Simulation summary

- hexagonal gold monosulfide in P63/mmc: HSE06+D3(BJ) (remark: doubtful: it includes the strain energy of another functional's geometry) ΔE (vs. P21/c phase) 398.3 meV/atom
- orthorhombic ruthenium gallium boride Ru3Ga2B2 in Cmmm: HSE calculated Eg 0.00 eV
- monoclinic Hg4Cd2SeTe5 in Cm: PET-MAD-S 1.6 (machine-learned potential) min. optical phonon freq. at Γ (imag. as negative) 16.88 cm-1
- cubic Y2AuMg intermetallic in Fm-3m, -1% biaxial strain parallel to (111): r²SCAN electronic DOS in a window of about ±0.2 eV centered on the Fermi energy 0.687 states/eV per atom, mean Fermi velocity ⟨vF⟩ 4.166 10⁵ m/s, E_strain 2.032 meV/atom, avg. in-plane stress (+ = tension) -1.331 GPa
- orthorhombic indium gallium phosphide In2Ga3P5 in Imm2, -1.6% biaxial strain parallel to (100): r2SCAN+D4 directionally averaged hole effective mass (harmonic mean) 0.241 m₀, E_strain 6.239 meV/atom, avg. in-plane stress (+ = tension) -2.867 GPa
- monoclinic W2Ru3Ni intermetallic in Cm: HSE volume per atom 13.8 Å3/atom
- monoclinic ZrSeTe in P2/m: r2SCAN+D3(BJ) volume per atom 28.4 Å3/atom
- tetragonal CrPt4Ni3 intermetallic in I4/mmm, uniaxial strain ε = -1.2% along [001]: r²SCAN calculated Eg 0.00 eV